compound	space group	method	volume [Å³ per atom]
hexagonal NbMo2B6	P6/mmm	DFT (r2SCAN)	8.9
Pd9In	Cmmm	DFT (PBE)	15.8
monoclinic TlTaSI4	C2	r2SCAN+rVV10	35.6
orthorhombic LiNiVF7	C2221	r2SCAN+U	11.0
orthorhombic Rb2AgP	Cmcm	r2SCAN+rVV10	30.4
FrPbI3	Pnma	r2SCAN+rVV10	47.9
rhombohedral Li2CaNi9	R-3m	DFT (r2SCAN)	12.8
Hg11Br4Cl2	C2/m	r2SCAN+D3	27.7